Computed values

Task: estimate the rev-vdW-DF2 result for an ordered monolayer of the aminosilane C10H17NSi (O-H* + R-SiMe2(NMe2) → O-SiMe2R* + HNMe2, R = phenyl) on Si(111), with one OH on each top Si atom (2.61 molecules per nm², 2 per cell) (remark: not checked against measurements).
Answer: energy change per molecule on reaction of the gas with the uncoated surface (negative if energy is released) -0.92 eV and grafting energy per unit area from the vapour onto the ungrafted surface (negative = favourable) -2.4 eV/nm²

Task: estimate the DD-PBE0 on HSE06 geometries result for substitutional Mg on the Si site adjacent to substitutional P on the C site in 4H-SiC (P63mc, #186) (4H polytype, charge 0, spin 1/2, on the quasi-cubic site of C and the quasi-cubic site of Si, about Cs symmetry, nucleus: P with 3 Si at 2.13 to 2.15 Å and 1 Mg at 2.34 Å, part of the defect, 3.22 Å from the atom with the most spin).
Answer: site spin magnetisation (Voronoi-cell integration) 0.031 electrons

Q: What does r²SCAN give for an O atom (bonded to 2 In, 1 Ga and 1 Zn at 1.96 to 2.41 Å) in non-crystalline In–Ga–Zn oxide with [In]:[Ga]:[Zn] = 4:1:1 (defect-free, quenched sample 5) (remark: such values missed their lab check; a learned potential made the glass)?
A: The NQCC C_Q for ¹⁷O is 2.94 MHz and the η_Q is 0.67.

Q: What does LAK on r2SCAN geometries give for an O atom (bonded to 2 Ga and 1 Zn; 2.87 Å from the defect) at interstitial H (charge -1; as H on metal; nearest metals Zn at 1.6 Å, Ga at 1.9 Å, Ga at 2.9 Å, Ga at 2.9 Å and Ga at 3.0 Å) in amorphous GaZnO_x (Ga/Zn = 2/1) (remark: such values missed their lab check; a learned potential made the glass; usually not the lowest form at this charge)?
A: The NQCC C_Q for ¹⁷O is 4.53 MHz.

Task: estimate the harmonic transition-state theory on optB88-vdW//rev-vdW-DF2 result for the dissociation step *(CH3)2NNH2 → *N(CH3)2 + *NH2 on Cl/Ir(111) with 7.8 Cl atoms per nm² already on the surface (1.03 nm² cell) (remark: the same calculation in rev-vdW-DF2 missed its lab check on clean surfaces' barriers; the barrier may be too high, as the path starts above the reactants' lowest state; the saddle has no imaginary mode on a rigid slab; the layer rearranges into a higher form than its reference, and a lower one may exist; the search may have missed a lower arrangement of the layer; may be too fast, as any rise to the separated fragments isn't counted).
Answer: log10 of the forward rate constant in s⁻¹ at 200 °C -1.8, log10 of the forward rate constant in s⁻¹ at 300 °C 0.9 and log10 of the forward rate constant in s⁻¹ at 400 °C 2.8

Task: estimate the r²SCAN result for migration of the S interstitial in c-BAs (path: the lowest for long-range travel, charge 0) (remark: an unconfirmed saddle; not checked against measurements).
Answer: E_mig 1.00 eV, pressure derivative of the migration barrier, dE_m/dP 2.8 Å3, minimum ∂E_m/∂ε_biax over orientations, (001) plane, tensile strain positive -53 meV/%, highest slope of migration energy vs. tensile biaxial strain in the (001) plane among hop orientations -8 meV/%, minimum strain derivative of the migration barrier over orientations, uniaxial stress along [110] (tensile strain positive) -160 meV/% and largest (most positive) strain coefficient of the migration energy among orientations, under uniaxial tension along [110] 152 meV/%

Task: estimate the HSE result for substitutional N on the P site adjacent to a vacant Ga site in 3C-GaP (in its lowest form at each charge) (remark: not checked against measurements).
Answer: ΔE^f (q = -2, E_F = E_v, hydrostatic, ΔV/V_0 = -1.5%) -206 meV, ΔE^f (q = -2, E_F = E_v, hydrostatic, ΔV/V_0 = +1.5%) 177 meV, change in defect formation energy at +2% biaxial strain in the (001) plane, most favorable orientation, charge state -2, Fermi level at the VBM -79 meV, formation enthalpy change of the defect in charge state -2 with uniaxial loading along [110] to -1% strain, preferred orientation, Fermi energy at the valence-band edge -259 meV and formation enthalpy change of the defect in charge state -2 with uniaxial loading along [110] to +1% strain, preferred orientation, Fermi energy at the valence-band edge -42 meV

Q: What does ωB97M-V/SMD//B3LYP-D4 give for the aqueous cleavage of the Sn-O bond of Sn(OH)3-OZn(OH)(H2O)2 (a cluster model of an oxide of In, Ga, Zn or Sn, such as IGZO or ITO) by oxalic acid (3 further explicit waters, etchant at 1 mol/L, a path on which the metal first binds the new group) (remark: this method missed its lab check; includes the metal's uptake of water; the metal may hold too few waters; forms with a further bridge, which can be much lower, were left out)?
A: The ΔG_RC relative to isolated reactants (T = 25 °C) is -130.0 kJ mol⁻¹, the Gibbs free energy of the first transition state (Sn-O bond formation) relative to the separated reactants at 25 °C is -123.3 kJ mol⁻¹, the ΔG of the first intermediate (bond unbroken, new non-aqua ligand on the metal) vs. separated reactants at 25 °C is -155.6 kJ mol⁻¹, the ΔG‡(TS2) with respect to the separated reactants for Sn–O bond formation at 25 °C is -133.7 kJ mol⁻¹, the ΔG(IM2) relative to isolated reactants (bond unbroken, new metal-bound group other than H₂O, T = 25 °C) is -195.6 kJ mol⁻¹ and the Gibbs energy of the third transition state relative to the separated reactants (Sn-O forms, Sn-O breaks and H transfer, 25 °C) is -113.2 kJ/mol.

Task: estimate the r2SCAN on r2SCAN+rVV10 geometries result for a free-standing Hf0.5Zr0.5O2 slab (parent phase: polar orthorhombic Pca21, orientation: (101), cation layers: 8) (polar axis c, Hf and Zr in alternate planes, with 1 × (3 O replaced by 2 N) on each face per 37 Å² cell, faces named by its polarization as cut) (remark: not checked against measurements; the film left that phase as it relaxed, and what it became depends on the search; the bare film is only metastable).
Answer: substitution energy relative to the bare film per 3 O replaced with 2 N, with NH3 as reactant and H2O as product (negative if favourable) 4.037 eV

Q: What does harmonic transition-state theory on r2SCAN+rVV10//rev-vdW-DF2 give for the reaction NiCp(NO)* → Ni(Cp)* + NO* on Ni/Si-terminated NiSi(111) precovered with 2.6 N(CH3)2 per nm² (1.16 nm² cell) (remark: the same calculation in rev-vdW-DF2 missed its lab check on clean surfaces' barriers; the layer rearranges into a higher form than its reference, and a lower one may exist; may be too fast, as any rise to the separated fragments isn't counted)?
A: The decadic logarithm of the reactive sticking coefficient at 300 °C in the absence of blocking by the layer is 0.0.

Task: estimate the RPBE + harmonic transition-state theory on rescaled r2SCAN geometries and vibrations result for migration of the Cl interstitial in Nb4N3 (I4/mmm, #139) (on the way Cl takes a site of N and pushes that atom out, in the fastest direction, along [001], under 1 bar each of HCl and H2, as if the solution stayed dilute and no compound formed) (remark: not checked against measurements; the small cell strains the saddle, raising its energy; a lower path may have been missed).
Answer: base-10 logarithm of the permeability in atoms per meter per second at 100 °C -86.5, base-10 logarithm of the permeability in atoms per meter per second at 400 °C -40.2 and base-10 logarithm of the permeability in atoms per meter per second at 800 °C -18.7

Q: What does rev-vdW-DF2 give for HCOOH* → HCOO* + H* on Ru(10-15) precovered with 8.9 O/nm² (1.35 nm² cell) (remark: not checked against measurements; the search may have missed a lower arrangement of the layer)?
A: The surface reaction energy ΔE, each adsorbate in its own cell is -0.22 eV.